Calculations on an N atom (in C5H15N2O3Sn; bonded to 2 C and Sn; accepting an H bond from O; one of 2 alike) of the adsorbed product of the step O-SnMe(NMe2)2* + O3 → O-Sn(NMe2)2(OOOMe)* (earlier: SnMe(NMe2)3 binds at O-H and loses NMe2 as HNMe2) on (101)-oriented α-cristobalite SiO₂ with a single-silanol surface concentration of 4.9 × 10¹⁴ cm⁻² (coverage 0.61 per nm²) with r2SCAN ΔSCF on r2SCAN+rVV10 geometries (remark: not checked against measurements; the product may have lower forms) yield a core-level N 1s binding-energy shift (relative to N bonded to 2 C and Sn in gaseous SnMe(NMe2)3) of 1.32 eV, an initial-state part of the N 1s shift (relative to N bonded to 2 C and Sn in gaseous SnMe(NMe2)3) of 1.95 eV and a final-state (screening) part of the N 1s shift (relative to N bonded to 2 C and Sn in gaseous SnMe(NMe2)3) of -0.63 eV.
With HSE06 ΔSCF on r2SCAN geometries, we obtain for the Sc_Ga–Sc_Ga pair in wurtzite gallium nitride in P6₃mc, #186 (charge 0, atom: N with 4 Ga at 1.96 to 1.98 Å, 3.1 Å from the defect) (remark: such values missed their lab check) a N 1s binding energy shift with respect to the pristine bulk of 0.11 eV.
With r2SCAN ΔSCF on r2SCAN+rVV10 geometries, we obtain for an N atom (in C2H6N; bonded to 2 C, and to Hf of the surface) of reacted SiH(NMe2)3 (split into C4H13N2Si (on Hf and O) and C2H6N (on Hf)) on clean (001)-oriented monoclinic HfO₂ surface (coverage 0.95 per nm²) (remark: not checked against measurements; the surface is metastable, as it has a lower form; other products may be lower) a N 1s core-level shift (CLS) referenced to N with 2 C and one Si as bonded neighbors in the free tris(dimethylamino)silane (3DMAS) molecule of -0.75 eV, an initial-state component of the N 1s chemical shift with respect to N with one Si and 2 C neighbours in tris(dimethylamino)silane vapour of 0.85 eV and a final-state contribution to the N 1s core-level shift vs. N bonded to 2 C and Si in gas-phase SiH(NMe2)3 of -1.60 eV.
With PBEsol ΔSCF on HSE06 geometries, we obtain for an N atom (bonded to 2 Si at 1.67 to 1.74 Å and 1 Ga at 1.97 Å; 2.7 Å from the defect's centre; 1.2 Å into the amorphous Si3N4 from the interface at the Ga face (0001) of GaN) at an N vacancy (charge +1; 3.4 Å into the amorphous Si3N4 from the interface at the Ga face (0001) of GaN) in a stack of Si3N4 on the polar faces of GaN (remark: atoms' shifts narrowly missed their lab check; one small model of the interface; includes this model's interface dipole) a ΔBE(N 1s) vs. the interior average of defect-free GaN of 0.31 eV, an initial-state N 1s CLS vs. the mean line of the defect-free GaN interior of -0.17 eV and a N 1s CLS, final-state term (zero at the mean line inside defect-free GaN) of 0.48 eV.